{"compound": "tricobalt nitride (Co3N)", "space_group": "P6322", "lab value": "Co3N (hexagonal close-packed): density 7.92 g/cm³", "method": "r²SCAN", "ρ [g cm⁻³]": 8.19, "decomposition energy ΔEd (compound minus competing phases) [meV atom⁻¹]": 174, "cohesive energy per atom [eV atom⁻¹]": 4.57, "total DOS at the Fermi energy [per eV per atom]": 0.43}
{"compound": "W3Ge2", "space_group": "P21/m", "method": "r²SCAN", "ρ [g cm⁻³]": 12.31, "decomposition energy ΔEd (compound minus competing phases) [meV atom⁻¹]": 98, "cohesive energy per atom [eV atom⁻¹]": 6.23, "total DOS at the Fermi energy [per eV per atom]": 0.29}
{"compound": "Ta3TiC", "space_group": "P21/m", "method": "r²SCAN", "ρ [g cm⁻³]": 13.05, "decomposition energy ΔEd (compound minus competing phases) [meV atom⁻¹]": 45, "cohesive energy per atom [eV atom⁻¹]": 7.63, "total DOS at the Fermi energy [per eV per atom]": 0.85}
{"compound": "ordered In0.5Ga0.5Sb2", "space_group": "C2/m", "method": "r2SCAN+rVV10", "ρ [g cm⁻³]": 6.00, "decomposition energy ΔEd (compound minus competing phases) [meV atom⁻¹]": 37, "cohesive energy per atom [eV atom⁻¹]": 2.91, "total DOS at the Fermi energy [per eV per atom]": 0.10}
{"compound": "Co3Fe2MnTa4Si2", "space_group": "Amm2", "method": "r²SCAN", "ρ [g cm⁻³]": 12.08, "decomposition energy ΔEd (compound minus competing phases) [meV atom⁻¹]": 49, "cohesive energy per atom [eV atom⁻¹]": 6.05, "total DOS at the Fermi energy [per eV per atom]": 0.77}
{"compound": "ZrScY2O5N", "space_group": "P31m", "method": "r²SCAN", "ρ [g cm⁻³]": 4.95, "decomposition energy ΔEd (compound minus competing phases) [meV atom⁻¹]": 16, "cohesive energy per atom [eV atom⁻¹]": 7.20}
{"compound": "Al4Mo3B2", "space_group": "Cmmm", "method": "r²SCAN", "ρ [g cm⁻³]": 6.03, "decomposition energy ΔEd (compound minus competing phases) [meV atom⁻¹]": 73, "cohesive energy per atom [eV atom⁻¹]": 5.22, "total DOS at the Fermi energy [per eV per atom]": 0.37}
{"compound": "NbRh2NaO6", "space_group": "C2/m", "method": "r²SCAN", "ρ [g cm⁻³]": 5.16, "decomposition energy ΔEd (compound minus competing phases) [meV atom⁻¹]": 120, "cohesive energy per atom [eV atom⁻¹]": 5.24}
{"compound": "La2PtGe2", "space_group": "C2/m", "method": "r²SCAN", "ρ [g cm⁻³]": 8.31, "decomposition energy ΔEd (compound minus competing phases) [meV atom⁻¹]": 6, "cohesive energy per atom [eV atom⁻¹]": 5.36, "total DOS at the Fermi energy [per eV per atom]": 0.38}
{"compound": "PdRu2Fe", "space_group": "P-6m2", "method": "r²SCAN", "ρ [g cm⁻³]": 11.21, "decomposition energy ΔEd (compound minus competing phases) [meV atom⁻¹]": 230, "cohesive energy per atom [eV atom⁻¹]": 5.17, "total DOS at the Fermi energy [per eV per atom]": 0.81}
{"compound": "CoNbB", "space_group": "P-62m", "method": "r²SCAN", "ρ [g cm⁻³]": 8.19, "decomposition energy ΔEd (compound minus competing phases) [meV atom⁻¹]": 9, "cohesive energy per atom [eV atom⁻¹]": 6.34, "total DOS at the Fermi energy [per eV per atom]": 0.34}
{"compound": "TiAlNS2", "space_group": "Pm", "method": "r2SCAN+rVV10", "ρ [g cm⁻³]": 3.38, "decomposition energy ΔEd (compound minus competing phases) [meV atom⁻¹]": 75, "cohesive energy per atom [eV atom⁻¹]": 5.43, "total DOS at the Fermi energy [per eV per atom]": 0.10}